formula & symmetry & theory & ΔEf [eV/atom] \\
\hline
In6P5As & C222, No. 21 & DFT-PBEsol & -0.2 \\